Computed values

Q: What does r2SCAN give for the fcc iridium (111) junction containing 6.9 hydrogen atoms per square nanometre at the interface (bottom-up layer sequence, 0° between close-packed rows, leads aligned with one another) (remark: an idealized interface)?
A: The net Bader charge per unit area of the H is -0.7 e/nm².

Q: What does r2SCAN give for an O vacancy (charge +2) in amorphous In-Ga-Zn oxide (In:Ga:Zn = 1:1:4) (remark: not checked against measurements; a learned potential made the glass; without the cell's charged background, about 0.2 eV higher per unit of positive charge; with the core hole its sign may differ; some sites include a lasting rearrangement of the glass)?
A: The O 1s core-level shift ΔEB in the initial-state approximation, averaged over all O within 4 Å of the defect and referenced to those atoms without the defect (mean value for 16 sites) is 0.18 eV, the initial-state O 1s binding energy shift (averaged over O atoms within 4 Å of the defect, relative to the same atoms in the defect-free structure, minimum of 16 sites) is -0.06 eV and the maximum over 16 defect sites of the mean initial-state O 1s core-level binding-energy shift of O atoms within 4 Å of the defect, relative to the same atoms without the defect is 0.33 eV.

Q: What does ωB97M-V//ωB97X-D3(BJ) give for the gas-phase dissociative ionization e⁻ + SiMe2F(NHSiMe3) → SiMe2(NHSiMe3) + F⁺ + 2 e⁻ (remark: not checked against measurements)?
A: The 0 K thermochemical limit for the reaction is 24.44 eV.

Task: estimate the PBEsol on HSE06 geometries result for the mean line of the regular Ge atoms inside the Ge in a stack of GeO2-covered Ge(001) (model #2) (remark: one small model of the interface).
Answer: SD of the initial-state Ge 2p CLS over atomic sites 0.06 eV